{"formula": "ScPd on ZnSe(110)", "xc": "r2SCAN", "areal energy density of the interface [J m-2]": -0.54}
{"formula": "Nb3Te4 deposited on AlP(001)", "xc": "r2SCAN", "areal energy density of the interface [J m-2]": 0.73}
{"formula": "MoSi2 on α-Ga2O3(0001)", "xc": "r2SCAN", "areal energy density of the interface [J m-2]": 0.75}
{"formula": "MoSi2 on CdS(0001)", "xc": "r2SCAN", "areal energy density of the interface [J m-2]": 1.40}
{"formula": "Zr2Pd deposited on GaN(10-10)", "xc": "r2SCAN", "areal energy density of the interface [J m-2]": -0.49}
{"formula": "V3Sb deposited on BAs(001)", "xc": "r2SCAN", "areal energy density of the interface [J m-2]": 1.29}
{"formula": "LuSi deposited on Si(100)", "xc": "r2SCAN", "areal energy density of the interface [J m-2]": 1.15}
{"formula": "ZrW2 deposited on GaN(0001)", "xc": "r2SCAN", "areal energy density of the interface [J m-2]": -1.83}